Calculated properties

## bare Cu(111), C atom (bonded to 3 H and S) of intact adsorbed MeSO3H, coverage 1.14 per nm²
PBEsol ΔSCF on r²SCAN+rVV10 geometries results
remark: its lab check passed, but had no case like this
E<sub>B</sub>(C 1s) (E<sub>F</sub> = 0, calibrated to one experimental line): 285.54 eV

## thermal atomic layer deposition of ruthenium on the Ru(0001) surface with Ru(dmbd)(CO)<sub>3</sub> followed by O<sub>3</sub> and then H<sub>2</sub>, doses: 10 Pa for 2 s then 100 Pa for 10 s then 100 Pa for 10 s, with 5 s purges, dmbd: 2,3-dimethylbutadiene
a mean-field microkinetic model on RPBE//rev-vdW-DF2 (worse than guessing on published processes) results
remark: this model missed its lab check; the model has no sink for the precursor's carbon, so any that stays limits growth; self-limited growth
net Ru growth per cycle at 200 °C: 2.1 atoms/nm²
net Ru growth per cycle at 300 °C: 1.9 atoms/nm²
net Ru growth per cycle at 400 °C: 0.78 atoms/nm²

## non-polar orthorhombic (Pbcn) HfO2 with Ta on 12.5% of the cation sites and N on 6.25% of the anion sites, stress-free, one quasi-random Hf28Ta4O60N4 cell
GGA-PBEsol results
remark: not checked against measurements
pseudocubic lattice parameter, shortest axis: 4.889 Å
middle pseudocubic lattice parameter: 5.181 Å
length of the longest pseudocubic cell edge: 5.713 Å

## amorphous SiO2 of low density, one CH4 molecule, at one cell's bottleneck, in a ring of 10 Si and 10 O atoms, centred 2.07 Å from the nearest atom of the undisturbed glass, closest contact H to O 2.31 Å, at the transition state
r²SCAN+rVV10 results
remark: the glass is a bond-switching model
highest harmonic frequency from the guest-only partial Hessian: 3230 cm-1
2nd highest harmonic frequency of the guest (host atoms fixed): 3170 cm-1
3rd highest harmonic frequency of the guest (host atoms fixed): 3150 cm-1
harmonic wavenumber ν̃ of the 4th highest guest mode in a rigid glass matrix: 3040 cm-1
harmonic wavenumber ν̃ of the 5th highest guest mode in a rigid glass matrix: 1570 cm-1
harmonic wavenumber ν̃ of the 6th highest guest mode in a rigid glass matrix: 1550 cm-1

## TiSi2 [Fddd], Zr on Ti's site, with a the shortest axis and c the longest
GGA-PBEsol results
remark: not checked against measurements
relative formation energy of Zr (most stable site = 0) under extreme Ti-rich conditions, at which a native defect forms at no energy cost: 0.00 eV
relative formation energy of Zr (most stable site = 0) under extreme Si-rich conditions, at which a native defect forms at no energy cost: 0.00 eV
formation energy relative to the most stable Zr site, at the midpoint of the chemical potential range: 0.00 eV

## one F atom replacing one O atom in amorphous Ga-Zn oxide (Ga:Zn atomic ratio 1:5), Fermi level at the conduction band edge, reference states ½F<sub>2</sub> and ½O<sub>2</sub>, oxygen site with original nearest neighbors Ga (1.82 Å) and Zn (1.96, 2.02, 2.38 Å)
DD-PBE0 results
remark: a learned potential made the glass; not checked against measurements; one site in one model
formation energy in charge state +1: -0.01 eV
formation energy in charge state -1: -0.36 eV

## the reaction SiF2* → SiF* + F* on Si-terminated Mo3Si(110)
rev-vdW-DF2 results
remark: this method missed its lab check
activation barrier relative to the adsorbed reactant: 0.60 eV
transition-state energy relative to the gas-phase reactant: -1.35 eV

## W(CO)<sub>6</sub>/fluorinated w-ZnO(10-10) (11.9 F nm⁻²), molecular adsorption, coverage 0.75 nm⁻²
RPBE-D3//r²SCAN+rVV10 results
remark: not checked against measurements; the surface is metastable, as it has a lower form
adsorption energy, defined as E(adsorbate/surface) − E(surface) − E(free adsorbate): -0.54 eV

## rutile TiO<sub>2</sub>, (111) film, 0% epitaxial strain, I212121 phase, parent rutile axes a ≤ b
GGA-PBEsol results
remark: not checked against measurements; its symmetry isn't settled
a-axis length: 4.593 Å
unit cell parameter b: 4.593 Å
lattice parameter c: 2.939 Å
V/f.u.: 31.00 Å³

## wurtzite ZnO co-doped with Li (16.7% of cation sites) and Sc (16.7% of cation sites), no applied stress, one SQS realization with cell contents Zn<sub>32</sub>Li<sub>8</sub>Sc<sub>8</sub>O<sub>48</sub>
DFT-LDA results
remark: not checked against measurements
c-axis longitudinal speed of sound under open-circuit conditions: 5.98 km/s

## amorphous In-Ga-Zn oxide (In:Ga:Zn = 2:1:1), O atom (bonded to 3 In; 3.28 Å from the defect) at an O vacancy (charge 0; the missing O was bonded to 3 In; nearest metals In at 1.7 Å, In at 1.9 Å, In at 2.3 Å, In at 3.1 Å and Ga at 3.3 Å)
r2SCAN meta-GGA results
remark: such values missed their lab check; a learned potential made the glass
oxygen-17 quadrupolar coupling C_Q: 3.57 MHz
asymmetry η<sub>Q</sub> of the quadrupole coupling tensor: 0.39

## conversion of adsorbed N<sub>2</sub>H<sub>4</sub> to 2 NH<sub>2</sub> adsorbates on acac/Rh(111) at a surface ligand density of 1.3 nm⁻², 1.57 nm² cell, acac: acetylacetonate
harmonic transition-state theory on rev-vdW-DF2 results
remark: this method missed its lab check on clean surfaces' barriers; any barrier to entering the layer is left out
common logarithm of the reaction probability per surface collision from the gas phase at 300 °C, layer blocking not included: 0.0

## interstitial C near the interfaces of SiO<sub>2</sub> on 4H-SiC(0001) and (000-1), 0.7 Å into the 4H-SiC from interface 2, the C face, (000-1), of 4H-SiC against SiO2, bonded to 1 C + 3 Si at charge +2, bonded to 1 C + 1 H + 2 Si at charge -2
HISS results
remark: one site in one model; the defect moves or rebonds away from this site; its depth differs with its charge; the same calculation in HSE06 missed its lab check
0/-1 trap level above the valence band edge of 4H-SiC: 2.80 eV

## the reaction Mo(CH3C(O)CC(CH3)O)(acac)* → Mo(acac)* + CH3C(O)CC(CH3)O* on Mo(110), acac: acetylacetonate
r²SCAN+rVV10//rev-vdW-DF2 results
remark: this method puts whole depositions too far uphill
reaction energy with each species adsorbed separately: 0.46 eV

## rock salt-type GaN:Dy (25% of cations), no applied stress, one SQS realization with cell contents Ga<sub>36</sub>Dy<sub>12</sub>N<sub>48</sub>
DFT-LDA results
remark: not checked against measurements
cell length a: 4.438 Å

## Pt(111) (clean) vs. a-HfO<sub>2</sub> (6.7 OH nm⁻²), initial uptake of tetrakis(tert-butoxo)hafnium with no inhibitor, 10 Pa precursor partial pressure
transition-state theory on r²SCAN+rVV10 (no better than guessing on published processes) results
remark: this method missed its lab check on sticking probabilities; first steps on ideal surfaces, not a film's selectivity; one patch of a glass that a learned potential made; this approach missed its lab check on selectivity; uptake on Pt(111) may be too high
log10 of the Pt(111)/HfO<sub>2</sub> uptake rate ratio at 150 °C: 0.0
log10 of the Pt(111)/HfO<sub>2</sub> uptake rate ratio at 250 °C: 0.0
log10 of the Pt(111)/HfO<sub>2</sub> uptake rate ratio at 350 °C: 0.0

## O interstitial in amorphous In-Ga-Zn-O (In:Ga:Zn = 3:1:2), at a site where it rests at charge 0 as a peroxide ion, with O bonded to Ga at 1.92 Å, Zn at 1.98 Å, and O bonded to Ga at 2.02 Å, Ga at 2.09 Å, Fermi level at the conduction band minimum, against ½O2
HSE06 hybrid DFT results
remark: a learned potential made the glass; not checked against measurements, and a related check on crystals missed; one site in one model
formation energy in charge state 0: 0.86 eV
formation energy in charge state -2: -0.28 eV

## ruthenium aluminide [Pm-3m], isolated 2.95 nm thick (110) slab, 14 layers of atoms, upper face decorated with ordered oxygen adatoms (7.9 nm⁻²), J ∥ [001], T = 300 K, decomposed by projected weight in spheres around the atoms
r2SCAN meta-GGA results
remark: magnetic here, unlike the bulk, perhaps spuriously; functionals differ widely on its moments
relative contribution of atomic layer 6 from the top (aluminum and ruthenium) to the ballistic conductance: 7.5 %
relative contribution of atomic layer 7 from the top (aluminum and ruthenium) to the ballistic conductance: 7.2 %
relative contribution of atomic layer 8 from the top (aluminum and ruthenium) to the ballistic conductance: 7.2 %
relative contribution of atomic layer 9 from the top (aluminum and ruthenium) to the ballistic conductance: 7.3 %
relative contribution of atomic layer 10 from the top (aluminum and ruthenium) to the ballistic conductance: 7.3 %
relative contribution of atomic layer 11 from the top (aluminum and ruthenium) to the ballistic conductance: 7.4 %

## Ni3Sn-type AlLa<sub>3</sub>, r²SCAN geometry
HSE06 + Boltzmann transport with a constant relaxation time results
remark: the same calculation in r2SCAN missed its lab check on Hall coefficients for a constant mean free path; a component's sign depends on the scattering that is assumed
ordinary Hall coefficient R<sub>0</sub> at 295 K in a weak field parallel to a (negative for electron-like carriers): 0.041 ×10⁻¹⁰ m³/C
ordinary Hall coefficient R<sub>0</sub> in the low-field limit (T = 295 K, H ∥ c, negative for electrons): -3.33 ×10⁻¹⁰ m³/C
low-field ordinary Hall constant at 295 K, averaged over field directions (positive if hole-like): -1.08 ×10⁻¹⁰ m³/C

## W(110) + 3.5 I nm⁻² (terrace), etch step *WI3 + *I → WI4(g) (the W is an adatom, and takes I from the terrace), A = 1.13 nm² per surface cell
r²SCAN+rVV10 results
remark: other bonds change too; the open-shell product is less sure
ΔZPE of reaction with the products at infinite separation: -0.02 eV

## substitutional Zn impurity at a lattice site 2.2 Å beneath the (110) surface of Nb
rev-vdW-DF2 results
Zn height above the topmost atoms of the clean surface: -2.30 Å
off-center displacement of Zn: 0.06 Å
shortest Zn–Nb distance: 2.82 Å
net charge on zinc (Bader partitioning): -0.51 e
maximal displacement magnitude among host atoms: 0.09 Å

## IGZO [P2/m], Zn-on-Ga antisite complexed with a vacancy on the O sublattice, cation-ordered structure, O site coordinated by 2 Ga + 2 Zn (mean distance 1.99 Å), total magnetic moment 1 μB for q = 0 and 0 μB for q = -1
r²SCAN + one-dimensional multiphonon theory with HSE06 coupling results
remark: one charge is never the lowest (negative U); one charge would lose its carrier to a band; other routes probably dominate; such values missed their lab check badly, and real capture can be far faster
direct multiphonon hole capture cross-section at 300 K, charge state -1: 1.4e-18 cm²

## bare TiN(100) facet, reaction Si2H6 → SiH3* + SiH3* (dissociative adsorption), lateral cell area of 1.16 nm²
r²SCAN+rVV10 results
remark: not checked against measurements
E<sub>ads</sub> before reaction (negative = bound): -1.03 eV
energy change on going from the separated reactants to the product: -0.99 eV

## adsorbate-free Si(001)-(2×1) with one Ge atom immediately below the reaction site, reaction GeH4(g) → GeH3* + H* (dissociative adsorption) at the two atoms of one dimer (bare Si and bare Si), lateral cell area of 2.36 nm²
transition-state theory on HSE06-D3(BJ)//r²SCAN+rVV10 results
remark: r2SCAN+rVV10 missed its lab check on barriers
log10 of the reaction rate per free site in s⁻¹ from the gas at 1 Torr and 400 °C: 4.0
log10 of the reaction rate per free site in s⁻¹ from the gas at 1 Torr and 600 °C: 3.8
log10 of the reaction rate per free site in s⁻¹ from the gas at 1 Torr and 800 °C: 3.7
log10 of the reaction rate per free site in s⁻¹ from the gas at 1 Torr and 1000 °C: 3.7
log10 k (s⁻¹) for barrier crossing from the adsorbed state, 400 °C: 9.8
log10 k (s⁻¹) for barrier crossing from the adsorbed state, 600 °C: 10.3

## cubic zinc-blende GaN with 4.17% of the cations substituted by Zn and 4.17% by Ti, no applied stress, one SQS realization with cell contents Ga<sub>44</sub>Zn<sub>2</sub>Ti<sub>2</sub>N<sub>48</sub>
HSE06 on r²SCAN+rVV10 geometries results
remark: this method missed its lab check
calculated energy band gap (counting any defect levels): 2.7 eV

## C substituting for Si at the Σ9 (221)[1-10] symmetric tilt grain boundary in fluorite CoSi2, lowest-energy site, one solute atom per 1.27 nm²
r2SCAN meta-GGA results
shortest C–Co interatomic distance involving the solute: 1.85 Å
shortest C–Si interatomic distance involving the solute: 2.05 Å
Bader charge on the C solute atom: -1.33 e
Voronoi volume of the C solute: 10.2 Å³

## 4H-silicon carbide [P6<sub>3</sub>mc], W substitutional on Si, 4H polytype, charge +1, spin 1/2, on the quasi-cubic site of Si, about Cs symmetry, nucleus: Si with 4 C at 1.87 to 1.90 Å, 3.14 Å from the atom with the most spin, mean of 2 alike
PBEsol on HSE06 geometries results
Voronoi spin population of the atom: 0.010 electrons

## hydroxylated monoclinic HfO2(-111), with 2.3 terminal OH and 2.3 bridging OH per nm², reaction O-Hf(NMe2)3* + H2O → O-Hf(NMe2)2(OH)* + HNMe2 (co-reactant's ligand exchange; following O-H* + Hf(NMe2)4 → O-Hf(NMe2)3* + HNMe2; the grafted Hf is bonded to two O of the surface), 1.31 nm² cell
ωB97M-V//r²SCAN+rVV10 results
remark: not checked against measurements
E<sub>ads</sub> before reaction (negative = bound): -1.34 eV
ΔE<sub>rxn</sub> from the separated reactants to the separated products: -0.69 eV
energy change from separated reactants to products still adsorbed on the surface: -0.94 eV
desorption energy of the gaseous product: 0.24 eV

## polar orthorhombic (Pca2_1) HfO<sub>2</sub>, Al on 6.25% of cation sites, compensating O vacancies on 1.56% of O sites, uncompensated O vacancies on 1.56% of O sites, σ = 0, Hf<sub>30</sub>Al<sub>2</sub>O<sub>62</sub> SQS (one configuration), monodomain, direction 1 = longest axis, direction 3 = +P defined from the fluorite structure
r²SCAN+rVV10 results
remark: not checked against measurements
33 component of the piezoelectric strain tensor d: -2.7 pm/V
31 component of the piezoelectric strain tensor d: -5.1 pm/V
32 component of the piezoelectric strain tensor d: -1.0 pm/V
15 component of the piezoelectric strain tensor d: -7.8 pm/V
24 component of the piezoelectric strain tensor d: 9.1 pm/V
thin-film piezoelectric coefficient d33,f along c, substrate-clamped: -4.23 pm/V

## amorphous 3:1:1 indium-gallium-zinc oxide, Ga atom (bonded to 4 O; 3.76 Å from the defect) at interstitial H (charge -1; as a hydroxyl; nearest metals Ga at 2.4 Å, Zn at 2.7 Å, Ga at 2.8 Å, Zn at 2.8 Å and Zn at 3.0 Å)
r2SCAN meta-GGA results
remark: such values missed their lab check; a learned potential made the glass; it may ionize in a larger cell; metals trap two of the electrons, and in HSE06 such forms are almost never as stable as charge +1; includes a lasting rearrangement of the glass
⁷¹Ga quadrupolar coupling constant C_Q: 20.0 MHz
asymmetry η<sub>Q</sub> of the quadrupole coupling tensor: 0.49

## Cl-adsorbed Ag(111) (θ = 4.6 Cl/nm², initially adsorbate-free surface), reaction HCl(g) → Cl(surface) + 1/2 H2(g), A = 0.86 nm² per surface cell
RPBE//r²SCAN+rVV10 results
remark: r2SCAN+rVV10 missed its lab check
average reaction energy from zero to this coverage: -0.34 eV

## CO-for-Se substitution in a suspended 2H-WSe<sub>2</sub> monolayer
r²SCAN+rVV10 results
stable charge state at midgap Fermi level: 0.00 e